Task: estimate the DD-RSH-CAM result for CsTl2NbSe4 (I-42m) (on the lattice of RbTl2NbSe4).
Answer: calculated direct gap E_g,dir 3.046 eV

Task: estimate the DFT (PBEsol) result for CrMo2TaN2 (P4mm, No. 99).
Answer: DOS near E_F (about ±0.4 eV) 0.490 states/eV per atom, spin polarization near the Fermi level 21.26 % and maximum local spin moment 1.788 μ_B